DFT results

EV93 predicts that CsClF (#139) has a direction-averaged optical dielectric constant of 2.646, an orientationally averaged refractive index in the long-wavelength limit of 1.627 and a Δn (n_e − n_o) of 0.431. DFT (r2SCAN) predicts that CsAuC2 (#131) has a direction-averaged optical dielectric constant of 3.634, an orientationally averaged refractive index in the long-wavelength limit of 1.906 and a Δn (n_e − n_o) of -0.391. AM05+U predicts that CsRbLi2Zn2O4 (C222) has a direction-averaged optical dielectric constant of 3.537 and an orientationally averaged refractive index in the long-wavelength limit of 1.881. DFT (PBEsol) predicts that Zn4Hf3SnO12 (P-1) has a direction-averaged optical dielectric constant of 5.056 and an orientationally averaged refractive index in the long-wavelength limit of 2.249. DFT (PBEsol) gives Cs2HgPo2 (#12) (+0.5% uniaxial deformation along [001]) a direction-averaged optical dielectric constant of 6.023. GAM predicts that Ga2S3 (digallium trisulfide) (#109) has a direction-averaged optical dielectric constant of 4.587, an orientationally averaged refractive index in the long-wavelength limit of 2.142 and a Δn (n_e − n_o) of -0.040. Measurements on Ga2S3 (β, monoclinic, Cc) find a size of the birefringence of 0.0239 (single crystal). Measurements on Ga2S3 (γ, F-43m) find an electronic permittivity of 5.8 (298 K, infrared reflectivity). DFT (PBEsol) predicts that Ir4As4TeSe3 (#146) has a direction-averaged optical dielectric constant of 17.90 and an orientationally averaged refractive index in the long-wavelength limit of 4.230. DFT (r2SCAN) gives MgZnCd2Te4 (#8) a direction-averaged optical dielectric constant of 6.854 and an orientationally averaged refractive index in the long-wavelength limit of 2.618. r2SCAN+D3(BJ) gives In2S3 (indium sulphide) (#12) a direction-averaged optical dielectric constant of 7.096 and an orientationally averaged refractive index in the long-wavelength limit of 2.664. Experimentally, In2S3 (β, I41/amd) has an electronic permittivity of 6.5 (300 K, n-type). Experimentally, In2S3 (γ, P-3m1) has a refractive index of 3.06 (300 K, As-doped). AK13 predicts that Ag2SrSnCl6 (#146) has a direction-averaged optical dielectric constant of 3.111, an orientationally averaged refractive index in the long-wavelength limit of 1.764 and a Δn (n_e − n_o) of -0.034. r2SCAN+D3(BJ)-ATM gives Na2La2SeS3 (#8) a direction-averaged optical dielectric constant of 4.896 and an orientationally averaged refractive index in the long-wavelength limit of 2.213. r2SCAN+D3(BJ)-ATM gives MgAl2O4 (magnesium aluminium oxide) (#63) (uniaxial ε_[100] = +2.25%, ε_⊥ = 0) a direction-averaged optical dielectric constant of 3.113 and an orientationally averaged refractive index in the long-wavelength limit of 1.764. As measured, unstrained MgAl2O4 (Fd-3m) has an electronic permittivity of 3 (from n squared). As measured, unstrained MgAl2O4 (spinel, Fd-3m) has a refractive index of 1.72 (visible light). r2SCAN+D3(BJ) predicts that Cu2CdCl4 (#111) (remark: doubtful) has a direction-averaged optical dielectric constant of 3.867 and an orientationally averaged refractive index in the long-wavelength limit of 1.966. DFT (r2SCAN) gives Mg2SnGeO6 (#146) a direction-averaged optical dielectric constant of 3.494, an orientationally averaged refractive index in the long-wavelength limit of 1.869 and a Δn (n_e − n_o) of -0.092. DFT (r2SCAN) gives Fr2CdH4 (#139) a direction-averaged optical dielectric constant of 4.324, an orientationally averaged refractive index in the long-wavelength limit of 2.079 and a Δn (n_e − n_o) of -0.169. r2SCAN+D3(BJ) predicts that Sr2Ca4TeSe2S3 (#5) has a direction-averaged optical dielectric constant of 4.878 and an orientationally averaged refractive index in the long-wavelength limit of 2.209. r2SCAN+D4 gives Sr5SeS3Te (#8) a direction-averaged optical dielectric constant of 4.595 and an orientationally averaged refractive index in the long-wavelength limit of 2.143. DFT-LDA predicts that AlInO2 (I4mm) (-2% uniaxial strain along [110]) has a direction-averaged optical dielectric constant of 4.879 and an orientationally averaged refractive index in the long-wavelength limit of 2.209. DFT (r2SCAN) gives Rb2K3NaF6 (#5) a direction-averaged optical dielectric constant of 1.935 and an orientationally averaged refractive index in the long-wavelength limit of 1.391. DFT (r2SCAN) predicts that Zn5S4Te (I-4) has a direction-averaged optical dielectric constant of 5.980, an orientationally averaged refractive index in the long-wavelength limit of 2.445 and a Δn (n_e − n_o) of -0.006. DFT (r2SCAN) predicts that Y2TeSeF2 (#12) ((010) plane strained biaxially by +1%, remaining dimensions unchanged) (remark: doubtful) has a direction-averaged optical dielectric constant of 5.713 and an orientationally averaged refractive index in the long-wavelength limit of 2.390. DFT (r2SCAN) predicts that Rb2KTeF (#123) has a direction-averaged optical dielectric constant of 3.403, an orientationally averaged refractive index in the long-wavelength limit of 1.845 and a Δn (n_e − n_o) of -0.004. r2SCAN+D4 predicts that Fr4SeS5 (Cm) has a direction-averaged optical dielectric constant of 3.745 and an orientationally averaged refractive index in the long-wavelength limit of 1.935. DFT (r2SCAN) gives LaCN2F (#11) a direction-averaged optical dielectric constant of 4.021 and an orientationally averaged refractive index in the long-wavelength limit of 2.005. r2SCAN+D3(BJ) predicts that NaLiAg2HfS4 (#111) has a direction-averaged optical dielectric constant of 4.183, an orientationally averaged refractive index in the long-wavelength limit of 2.045 and a Δn (n_e − n_o) of -0.174. AK13 predicts that Ca4Po3Te (Pm-3m) (+3.6% biaxial strain in the (001) plane, other dimensions held) has a direction-averaged optical dielectric constant of 5.810 and an orientationally averaged refractive index in the long-wavelength limit of 2.410. DFT (PBEsol) gives Mg2CuGaSe4 (#121) (+0.8% uniaxial deformation along [110]) (remark: doubtful) a direction-averaged optical dielectric constant of 7.357 and an orientationally averaged refractive index in the long-wavelength limit of 2.712. DFT (PBEsol) predicts that MgCdZn3Te5 (#44) (remark: doubtful) has a direction-averaged optical dielectric constant of 8.226, an average lattice thermal conductivity at 300 K of 5.271 W/m·K, a direction-averaged lattice contribution to the thermal conductivity at 300 K with every element isotopically pure of 5.396 W/m·K and an orientationally averaged refractive index in the long-wavelength limit of 2.868. DFT (PBEsol) gives Ag4C2S3O3 (#6) a direction-averaged optical dielectric constant of 5.476 and an orientationally averaged refractive index in the long-wavelength limit of 2.340. DFT (PBEsol) predicts that Ba3LaY3O9 (#146) has a direction-averaged optical dielectric constant of 4.290, an orientationally averaged refractive index in the long-wavelength limit of 2.071 and a Δn (n_e − n_o) of 0.015. r2SCAN+D4 gives Ba5SeS3Te (#8) a direction-averaged optical dielectric constant of 4.678 and an orientationally averaged refractive index in the long-wavelength limit of 2.163. DFT (r2SCAN) gives Cs3Bi3Te2SSe3 (Cm) a direction-averaged optical dielectric constant of 8.438 and an orientationally averaged refractive index in the long-wavelength limit of 2.905.